DFT (r2SCAN) run on TiNi4Pt (F-43m), at 10 GPa finished: density of states within about 0.2 eV of the Fermi level = 0.875 states/eV per atom
DFT-PBEsol run on CaPdPO6 (P312), -1.2% biaxial strain in the (0001) plane (remark: doubtful: the average over energy may be far from the value at the Fermi level itself, and can even change the other way) finished: density of states within about 0.2 eV of the Fermi level = 0.679 states/eV per atom
r²SCAN+rVV10 run on MoNbS6Sn (P3m1, No. 156) finished: density of states within about 0.2 eV of the Fermi level = 0.369 states/eV per atom
r²SCAN+D3(BJ) run on La3Ru2Si3 (C2/m, No. 12) finished: density of states within about 0.2 eV of the Fermi level = 0.402 states/eV per atom
DFT-PBEsol run on Nb5Se4 (I4/m, No. 87), +2% (110) biaxial strain finished: density of states within about 0.2 eV of the Fermi level = 0.556 states/eV per atom, energy relative to the unstrained cell = 10.20 meV/atom, mean in-plane stress, positive in tension = 4.310 GPa
optB88-vdW run on CaIr2Pb7 (I4/mmm), on the lattice of CaIr2In7 finished: density of states within about 0.2 eV of the Fermi level = 0.439 states/eV per atom
DFT (r2SCAN) run on Co3CuPt2 (C2/m, No. 12), -1.5% (001) biaxial strain finished: density of states within about 0.2 eV of the Fermi level = 0.641 states/eV per atom, spin polarisation near the Fermi level = -56.12 %, largest spin moment on one atom = 2.015 μB, energy relative to the unstrained cell = 6.107 meV/atom, mean in-plane stress, positive in tension = -5.127 GPa
vdW-DF run on Cu5GaZn2 (I4/mmm, No. 139), uniaxial [110] strain of +3.6% finished: density of states within about 0.2 eV of the Fermi level = 0.263 states/eV per atom
DFT (LDA) run on Ga4Ir3Ni (Im-3m, No. 229) finished: density of states within about 0.2 eV of the Fermi level = 0.572 states/eV per atom
DFT (LDA) run on BCoRh2Sc (P4/mmm, No. 123) finished: density of states within about 0.2 eV of the Fermi level = 0.659 states/eV per atom, spin polarisation near the Fermi level = -19.37 %, largest spin moment on one atom = 0.591 μB
MVS run on MnRh2Y (P4/mmm, No. 123) finished: density of states within about 0.2 eV of the Fermi level = 0.354 states/eV per atom, mean Fermi velocity = 6.064 10⁵ m/s, spin polarisation near the Fermi level = -6.33 %, largest spin moment on one atom = 4.146 μB
DFT-PBEsol run on Mo2Ni5Rh (Amm2, No. 38) finished: density of states within about 0.2 eV of the Fermi level = 0.821 states/eV per atom
AM05 run on InBi (P4/nmm) (remark: doubtful: the k-mesh, or the interpolation on it, may be too coarse) finished: density of states within about 0.2 eV of the Fermi level = 0.265 states/eV per atom, mean Fermi velocity = 5.990 10⁵ m/s
N12 run on LaAu6Si2 (P4/mmm) finished: density of states within about 0.2 eV of the Fermi level = 0.344 states/eV per atom
DFT-PBEsol run on CoNiRu5 (R3m, No. 160), at the lattice parameters of Fe5CoNi finished: density of states within about 0.2 eV of the Fermi level = 1.003 states/eV per atom
hybrid DFT (HSE06) run on InMgSb (R3m), -3.6% biaxial strain in the (0001) plane, other dimensions held finished: density of states within about 0.2 eV of the Fermi level = 0.281 states/eV per atom
hybrid DFT (HSE06) run on Br6Rb2U (Fm-3m, No. 225) (remark: doubtful) finished: density of states within about 0.2 eV of the Fermi level = 0.921 states/eV per atom, spin polarisation near the Fermi level = 100 %
DFT (LDA) run on B2Zr3 (P4/mbm, No. 127) finished: density of states within about 0.2 eV of the Fermi level = 1.034 states/eV per atom
DFT (r2SCAN) run on Rh5Sn3 (Cmmm, No. 65), (001) in-plane biaxial strain of -3.6%, no out-of-plane cell relaxation finished: density of states within about 0.2 eV of the Fermi level = 0.537 states/eV per atom, mean in-plane stress, positive in tension = -19.04 GPa
HSE03 run on La2Rh4FeAs3 (P-4m2) finished: density of states within about 0.2 eV of the Fermi level = 0.379 states/eV per atom, spin polarisation near the Fermi level = -37.65 %, largest spin moment on one atom = 3.349 μB
hybrid DFT (HSE06) run on Al3Cu2Pd (P4/mmm, No. 123), +0.8% (001) biaxial strain finished: density of states within about 0.2 eV of the Fermi level = 0.178 states/eV per atom
hybrid DFT (HSE06) run on Al5IrTi4 (P4/mmm, No. 123) finished: density of states within about 0.2 eV of the Fermi level = 0.447 states/eV per atom
hybrid DFT (HSE06) run on Co2Y3Zn (P4/mmm, No. 123) finished: density of states within about 0.2 eV of the Fermi level = 0.483 states/eV per atom, spin polarisation near the Fermi level = 16.11 %, largest spin moment on one atom = 1.676 μB
SCAN run on Ag2NiSn3 (P3m1, No. 156) finished: density of states within about 0.2 eV of the Fermi level = 0.520 states/eV per atom